Calculated properties

| Compound | Symmetry | Case | Method | Remark | Result |
|---|---|---|---|---|---|
| interstitial F in a heterostructure of monoclinic HfO₂(010) between TiN(001) electrodes carrying 7.5 extra O per square nanometre | - | 0.6 Å from the outermost atomic plane of the electrode at interface 1, 9.4×10¹³ cm⁻² | PBEsol | one site in one model; includes a wider rearrangement of the stack; not checked against measurements | E_f at the electrode's E_F (F₂ molecule reference) -2.40 eV |
| V_O near the a-SiO₂/a-InGaZnO₄ interface | - | layer: amorphous SiO₂, distance from interface 1: 0.3 Å, bonded atoms: 1 In + 1 Si + 1 Zn | HISS | one site in one model; one charge is only metastable; a nearby site is lower; a lower state of another sort isn't counted; not converged with the cell's size; the same calculation in HSE06 missed its lab check | thermodynamic transition level ε(+2/+1) relative to the valence band maximum of amorphous InGaZnO₄ 3.62 eV |
| Gd,F-codoped t-ZrO₂ (P42/nmc) with 3.12% Gd on the cation sublattice and 1.56% F on the anion sublattice | - | σ = 0, single SQS configuration, Zr₃₁GdO₆₃F | HSE06 | not checked against measurements; 4f levels left out | calculated band gap (counting any defect levels) 5.72 eV |
| cubic OsAl intermetallic | Pm-3m | aluminum self-interstitial (Alᵢ) | r2SCAN + dilute-defect thermodynamics | not checked against measurements; a host atom left its site as it relaxed; may not be converged with the cell's size | effective energy of formation of the defect at low temperature, stoichiometric crystal 6.22 eV |
| β-Si₃N₄ | - | carbon replacing silicon (C_Si), N_defect = 1E+20 cm-3, zero defect charge | PBEsol (partly with r2SCAN force constants) + T-matrix and Boltzmann transport | the same calculation in r2SCAN missed its lab check; this method makes the pure crystal's conductivity far too high | average phonon-defect scattering rate at 2 THz due to force-constant changes only 0.15 ns⁻¹; average phonon-defect scattering rate at 3 THz due to force-constant changes only 1.2 ns⁻¹; average phonon-defect scattering rate at 4 THz due to force-constant changes only 2.1 ns⁻¹; average phonon-defect scattering rate at 6 THz due to force-constant changes only 12 ns⁻¹; average phonon-defect scattering rate at 8 THz due to force-constant changes only 45 ns⁻¹; average phonon-defect scattering rate at 12 THz due to force-constant changes only 77 ns⁻¹ |
| low-density amorphous structure of InGaZnO₄ at 5.53 grams per cubic centimetre | - | O atom (bonded to 2 In, 1 Ga and 1 Zn at 1.86 to 2.23 Å), sample 6, generated by quenching, no defect introduced | LAK on r2SCAN geometries | such values missed their lab check; a learned potential made the glass | ¹⁷O C_Q -2.02 MHz |
| [1-210]-tilt symmetric grain boundary on (30-32) in hcp-Os | - | - | r2SCAN + Landauer transport | this method missed its lab check; may not be converged | resistance-area product 1.01 fΩ m²; ⟨R⟩, average electron reflection probability 55.9 %; specific Landauer conductance (per unit area) 0.5557 ×10¹⁵ S/m² |
| AlN(0001), with NH2 on three in four of the top Al atoms and NH3 on the rest | - | etch step *Al + *NH2 + HCl(g) + H2O(g) → *Al-Cl + H2O(g) + NH3(g) (HCl turning NH2 into NH3, with H2O as the proton's relay), 1.00 nm² cell | transition-state theory on r2SCAN+rVV10 | not checked against measurements; the polar slab has an unscreened field | log10 of the rate constant (s⁻¹) from an intermediate at 25 °C -9.7; log10 of the rate constant (s⁻¹) from an intermediate at 250 °C 0.3; log10 of the rate constant (s⁻¹) from an intermediate at 600 °C 5.7 |
| α-Al₂O₃ | - | hydrogen-vacancy pair (Hᵢ–V_Al), charge -1, spin 1/2, about C1 symmetry, nucleus: Al with 6 O at 1.84 to 1.99 Å, 1.87 Å from the atom with the most spin | DD-PBE0 on HSE06 geometries | - | ²⁷Al C_Q -2.02 MHz; net spin within the atom's Voronoi cell -0.004 electrons |
| N dangling bond (backed by three Ga) near the interface of Si₃N₄ on the polar faces of Al₀.₂₅Ga₀.₇₅N | - | 0.9 Å into the Al0.25Ga0.75N from interface 2, the N face, (000-1), of Al0.25Ga0.75N against Si3N4, total charge 0, reaction: N• + H2 → N-H + H | HSE06 | one path at one site in one model; the released atom ends up bonded, not free; the start is hardly a minimum; not checked against measurements | relative energy of the initial state (zero: separated neutral dangling bond and H₂ gas molecule) 0.81 eV |
| gaseous Os(OH)⁻ | - | quintet, anion of: hydroxoosmium | ωB97X-D3(BJ) | - | stockholder (Hirshfeld) charge on Os -0.63 e; Hirshfeld partial charge of the OH fragment -0.37 e; unpaired spin population on osmium from Hirshfeld analysis 3.79; Hirshfeld spin population on the hydroxo ligand 0.21 |
| free-electron attachment to vapor-phase NbF₅(OH₂) releasing one fluorine atom and leaving NbF₄(OH₂)⁻ as a loosely bound adduct of its fragments | - | - | ωB97M-V//ωB97X-D3(BJ) | not checked against measurements | 0 K thermochemical threshold energy 3.94 eV |
| V_O near the a-HfO₂/a-InGa₃Zn₂O₈ interface | - | with the Fermi level at the a-InGa₃Zn₂O₈ VBM and O₂ molecules as reference state, 0.2 Å into a-HfO₂ from interface 1, bonds to 2 hafnium and 1 indium | HSE06 | one site in one model; includes a wider rearrangement of the stack; a lower structure may be missing; not checked against measurements | formation energy of the +2 charge state -3.72 eV |
| a 6-atom Co cluster on Cu(111) | - | lowest form found, unreacted with the surface | RPBE | the same calculation in r2SCAN+rVV10 missed its lab check | E_b/n relative to isolated adatoms (positive = attractive) 0.78 eV; detachment energy of one atom to an isolated adatom 1.00 eV; E_form per atom (vs. bulk metal) 1.17 eV; E_b = (E_slab + n E_atom − E_cluster/slab)/n 3.18 eV; energy to split into supported clusters of 4 and 2 atoms 1.54 eV; energy to split into supported clusters of 3 and 3 atoms 1.61 eV |
| BBB* → B2* + B* on Co/Si-terminated CoSi(100) | - | - | harmonic transition-state theory on rev-vdW-DF2 | this method missed its lab check on barriers; the surface itself rearranges; the saddle has no imaginary mode on a rigid slab | log10 k_b (s⁻¹ per site, unit coverages) at 300 °C 7.8 |
| monoclinic HfO2 | P21/c | Co on Hf's site, charge 0, spin 5/2, about C1 symmetry, nucleus: Co with 6 O at 1.85 to 2.14 Å, part of the defect and with the most spin | DD-PBE0 on HSE06 geometries | not checked against measurements; a lower, rearranged state exists | quadrupolar coupling constant C_Q of ⁵⁹Co 163 MHz |